| crystal | space group | method | mean Bader basin volume (Sc) [Å³] | mean Bader basin volume (Rh) [Å³] | mean Bader basin volume (Al) [Å³] |
|---|---|---|---|---|---|
| tetragonal Al8 Rh1 Sc2 | P4/mmm | r2SCAN meta-GGA | 11.6 | 36.1 | 15.9 |